{"formula": "gas-phase dissociation MoMe3⁺ → MoMe2 + CH3⁺", "xc": "ωB97M-V//ωB97X-D3(BJ)", "remark": "not checked against measurements", "energy change on dissociation at 0 K [eV]": 4.81}
{"formula": "tetragonal BaTiO₃(001) film (space group P4mm) between two short-circuited RuO₂-terminated SrRuO₃(001) electrodes", "case": "17 cation planes thick, ending in BaO, cubic perovskite SrRuO3 strained to fit the film, abrupt single-domain model, with Ca in place of all the outermost cations at its top interface, polarized away from the top interface", "xc": "TASK on r2SCAN+rVV10 geometries", "remark": "not checked against measurements; sensitive to spin; a band edge is near the Fermi level in r2SCAN+rVV10, so carriers may spill into the film; sensitive to spin in the reference capacitor", "electron barrier shift ΔΦe at the upper interface (nonstoichiometric minus stoichiometric) [eV]": 0.01}
{"formula": "atomic H adsorbed on bare α-quartz SiO2(0001), closed by siloxane bridges", "case": "coverage 0.70 per nm²", "xc": "rev-vdW-DF2//r2SCAN+rVV10", "remark": "not checked against measurements", "energy of adsorption, negative when adsorption is favorable [eV]": -0.06, "adsorption energy per half H₂ molecule consumed, free H₂ as reference [eV]": 2.37}
{"formula": "amorphous InGaZnO₄ with a surface OH density of 6.9 nm⁻²", "case": "C atom (in CH4AlO; bonded to 3 H and Al) of the adsorbed product of the step O-AlMe2* + H2O → O-AlMe(OH)* + CH4 (earlier: AlMe3 monomer binds at O-H and loses Me as CH4), surface concentration Γ = 0.86 nm⁻²", "xc": "PBEsol ΔSCF on r2SCAN+rVV10 geometries", "remark": "its lab check passed, but had no case like this; one small patch, and a learned potential made the glass; the surface is metastable, as it has a lower form; the product may have lower forms", "C 1s core-electron binding energy (CEBE) from the adsorbate-free substrate's vacuum level on a scale anchored to one measured line [eV]": 287.90}
{"formula": "TaN(001)/a-HfO₂/TaN(001) stack", "case": "Ta atom (bonded to 1 O at 2.15 Å and 5 N at 2.17 to 2.26 Å; in the electrode's outer plane) in a stack", "xc": "r2SCAN", "remark": "one small model of the interface", "topological (Bader) charge of Ta in the ground state [e]": 1.97}
{"formula": "gaseous CHFBrI", "case": "name: bromofluoroiodomethane", "xc": "B2GP-PLYP-D3(BJ)//ωB97X-D3(BJ)", "VIE [eV]": 9.82}
{"formula": "monoclinic HfO₂", "case": "Nb atom occupying a Hf lattice site complexed with interstitial H, charge 0, C1 symmetry, local vibrational mode: the highest of 3, mainly a stretch of Nb-H", "xc": "r2SCAN", "Δω_harm (H→D at the defect) [1/cm]": -559.0, "ν(H)/ν(D) (harmonic, H → D at the defect)": 1.404}
{"formula": "H-transfer step from adsorbed CH₃C(N)NC(CH₂)CH₂O to the Cu(111) surface, CH₃C(N)NC(CH₂)CH₂O* → CH₃C(N)NC(CH₂)CHO* + H*", "xc": "rev-vdW-DF2", "remark": "not checked against measurements", "ΔE_rxn (species adsorbed separately) [eV]": 0.39}
{"formula": "a free-standing (011) film of 8 cation layers cut from monoclinic (P21/c) Hf0.5Zr0.5O2", "case": "Hf and Zr in alternate planes, with 3 × (O replaced by NH) on each face per 38 Å² cell", "xc": "HSE06 on r2SCAN+rVV10 geometries", "remark": "this method missed its lab check; sensitive to the arrangement of H; the k-mesh can miss a band edge", "depth of the bulk valence band maximum below the higher of the two surface vacuum levels [eV]": 6.24, "bulk-referenced ionization potential on the side with the lower vacuum level [eV]": 6.21}
{"formula": "the gas-phase reaction Sc(OEt)3 → Sc(OH)(OEt)2 + C2H4", "xc": "transition-state theory on ωB97M(2)//PBE0-D3(BJ)", "remark": "not checked against measurements", "log10 of the high-pressure-limit unimolecular rate constant k∞ in s⁻¹ at 200 °C": -17.8, "log10 of the high-pressure-limit unimolecular rate constant k∞ in s⁻¹ at 300 °C": -12.3, "log10 of the high-pressure-limit unimolecular rate constant k∞ in s⁻¹ at 400 °C": -8.5}
{"formula": "gas-phase reaction SnH3(NH2) → SnH2 + NH3", "xc": "PBE0-D3(BJ)", "absolute wavenumber of the transition state's imaginary normal mode [1/cm]": 1429, "r‡(Sn···H), breaking [angstrom]": 1.775, "r‡(Sn···N), breaking [angstrom]": 2.178, "transition-state N-H bond length (bond being formed) [angstrom]": 1.589}
{"formula": "AlCl₂I(ads) → AlClI(ads) + Cl(ads) on Al-terminated γ-TiAl(110)", "xc": "harmonic transition-state theory on rev-vdW-DF2", "remark": "this method missed its lab check on barriers", "log10 kf(200 °C) in s⁻¹": 10.9, "log10 kf(300 °C) in s⁻¹": 11.2, "log10 kf(400 °C) in s⁻¹": 11.5, "log10(k_rev/s⁻¹) at 300 °C, per site at unit coverages": 11.7, "log10 of the reactive sticking probability at 300 °C": 0.0}
{"formula": "yttrium silicide YSi", "sg": "Cmcm, no. 63", "case": "yttrium–silicon divacancy", "xc": "r2SCAN + transition-state theory with r2SCAN vibrations", "remark": "this method missed its lab check on diffusion in compounds; a lower path may exist; uses lower magnetic states in which it wasn't relaxed", "lg D of the migrating defect in the [001] direction (c axis), D in cm² s⁻¹, 300 °C": -14.6}
{"formula": "CO on fluorinated cubic bixbyite In₂O₃(111) with F_br at 3.4 nm⁻²", "case": "undissociated, 0.56 molecules/nm²", "xc": "r2SCAN+rVV10", "remark": "not checked against measurements; a bond of the surface opens", "energy of adsorption, negative when adsorption is favorable [eV]": -0.52}
{"formula": "a-In–Ga–Zn–O with cation ratio In:Ga:Zn = 1:1:2", "case": "In atom (bonded to 6 O; 3.24 Å from the defect) at an O vacancy holding one H (charge -1; as H on metal; the missing O was bonded to 1 Ga and 2 Zn; nearest metals Zn at 1.6 Å, Zn at 1.9 Å, Ga at 2.0 Å, Zn at 2.9 Å and Ga at 3.3 Å)", "xc": "r2SCAN", "remark": "such values missed their lab check, which had only other elements; a learned potential made the glass; it may ionize in a larger cell; metals trap two of the electrons, and in HSE06 such forms are almost never as stable as charge +1", "¹¹⁵In nuclear quadrupole coupling constant (C_Q) [MHz]": 191, "η (EFG)": 0.67}
{"formula": "gaseous SiMe2(iBu)", "case": "name: isobutyldimethylsilicon", "xc": "ωB97M-V without VV10//ωB97X-D3(BJ)", "μ_tot [D]": 0.64}
{"formula": "regular Si-O bond near the interface of nitrided SiO2 on 4H-SiC(11-20)", "case": "0.7 Å into the amorphous SiO2 from interface 1, total charge 0, reaction: Si-O + HF → Si-F + H-O", "xc": "RPBE", "remark": "one path at one site in one model; an end point may not be fully relaxed; not checked against measurements", "initial-state energy, EIS, with the lone neutral site and HF in the gas phase as the energy zero [eV]": 0.54, "energy of the transition state with respect to the neutral site plus free HF [eV]": 1.60, "EFS relative to neutral site + HF(g) [eV]": 1.48}
{"formula": "HfN", "sg": "Fm-3m", "case": "Pt on N's site", "xc": "optB86b-vdW on r2SCAN geometries", "remark": "not checked against measurements", "solution energy of Pt relative to bulk Pt and N₂ [eV]": 6.23}
{"formula": "*Al(C₂H₅)F → *Al(C₂H₅) + *F on the Al/Ir-terminated IrAl(110) facet", "xc": "harmonic transition-state theory on rev-vdW-DF2", "remark": "this method missed its lab check on barriers", "log10 kf(200 °C) in s⁻¹": 3.7, "log10 kf(300 °C) in s⁻¹": 5.3, "log10 kf(400 °C) in s⁻¹": 6.5, "log10(k_rev/s⁻¹) at 300 °C, per site at unit coverages": 12.1}
{"formula": "Si₂₇C₁₈O₄₅H₅₄ model of organosilicate glass (SiCOH) with a methyl-to-silicon ratio of 2:3", "case": "reaction Si-CH3 + CH3OH → Si-OCH3 + CH4 of one molecule with one Si-CH3 bond, at one 1.83 Å Si–C linkage selected for a low-energy saddle point, target Si bonded to 3 O and 1 C, leaving C to 3 H and 1 Si, with Si–C–X angles of 111°, 111° and 111°", "xc": "transition-state theory on r2SCAN+rVV10", "remark": "not checked against measurements; the glass is a bond-switching model; no tunnelling or back reaction", "log10(A/s⁻¹) at 25 °C (ZPE term included in A)": 13.4, "base-10 logarithm of the unimolecular rate constant in s⁻¹ for reaction of the pre-reactive complex at 400 °C": -2.8, "log10 of the reaction rate per bond in s⁻¹ at 400 °C, in equilibrium with the gas at 1 bar": -7.2, "log10(A/s⁻¹) at 400 °C (ZPE term included in A)": 12.3, "base-10 logarithm of the unimolecular rate constant in s⁻¹ for reaction of the pre-reactive complex at 900 °C": 3.3, "log10 of the reaction rate per bond in s⁻¹ at 900 °C, in equilibrium with the gas at 1 bar": -2.4}
{"formula": "clean Ru(0001) surface", "case": "surface Ru atom (bonded to 9 Ru, and to F of the adsorbate; level with the adsorbate-free surface's top heavy atom; one of 3 alike) beside intact adsorbed HfF4, surface concentration Γ = 0.99 nm⁻²", "xc": "r2SCAN+rVV10", "d_min(Ru–Ru) [angstrom]": 2.60, "max. Ru-Ru bond distance [angstrom]": 2.74, "distance from surface Ru to the bonded F atom of the adsorbate [angstrom]": 2.24}
{"formula": "one He atom on free-standing monolayer 1H-WSe2 with two Se vacancies, one in each face and as close as they can be", "case": "at the transition state for passing through", "xc": "r2SCAN+rVV10", "remark": "bonds of the sheet break open; within the noise", "imaginary wavenumber along the reaction path (frozen sheet) [1/cm]": 49}
{"formula": "wurtzite GaN", "sg": "P63mc", "case": "Sn on Ga's site next to a vacancy of Ga, charge -2, atom: N with 2 Ga at 1.87 Å and 1 Sn at 1.96 Å, 2.0 Å from the defect", "xc": "r2SCAN", "QTAIM atomic charge of N in the ground state [e]": -1.54, "N Bader charge variation ΔQ with respect to the perfect lattice [e]": 0.07}
{"formula": "unsupported (001) nanosheet comprising 6 cationic layers of orthorhombic Pbcn-ZrO₂", "case": "indexed in a 5.0 × 5.6 × 5.2 Å basis, double-sided H₂O adsorption, 1 per side per 28 Å² cell", "xc": "r2SCAN on r2SCAN+rVV10 geometries", "remark": "the same calculation in r2SCAN+rVV10 missed its lab check; the Pbcn crystal isn't quite a minimum; it may have no barrier to the lower form; rough, as the bare film leaves this phase; only metastable", "adsorption energy per H₂O relative to the bare film (negative if favorable) [eV]": -1.349}